* Ba3LaPt2O9 (C2/c): r2SCAN meta-GGA Pt 5d electron count per atom (filled states) 7.5, mean energy of the filled platinum 5d states measured from the Fermi level -4.02 eV, O 2p electron count per atom (filled states) 5.0, mean energy of the filled oxygen 2p states measured from the Fermi level -2.75 eV
* intermetallic MoIr5Ga4 (P4/mmm, #123): r2SCAN meta-GGA ratio of absorption cross-section to particle volume for a small sphere suspended in water at wavelengths of 400 to 700 nm 14 μm²/μm³, ratio of absorption cross-section to particle volume for a small sphere suspended in water at wavelengths of 700 to 1350 nm 5.0 μm²/μm³